At the r2SCAN+rVV10 level, HfO2 with the monoclinic P21/c structure and dual cation substitution by Lu (12.5%) and Ta (12.5%) (fully relaxed, single Hf24Lu4Ta4O64 SQS) shows an effective coordination number around Lu of 6.7, an average bond length of Lu of 2.210 angstrom, an effective coordination number around Hf of 6.7, an average bond length of Hf of 2.126 angstrom, an effective coordination number around Ta of 6.5 and an average bond length of Ta of 2.042 angstrom.
At the r2SCAN+rVV10 level, the polar Pca2₁ phase of Hf0.5Zr0.5O2 with 3.12 cat.% Lu and 3.12 cat.% Ta (fully relaxed, single Hf15Zr15LuTaO64 SQS) shows an effective coordination number around Lu of 6.8, an average bond length of Lu of 2.227 angstrom, an effective coordination number around Hf of 6.8, an average bond length of Hf of 2.133 angstrom, an effective coordination number around Zr of 6.7 and an average bond length of Zr of 2.144 angstrom.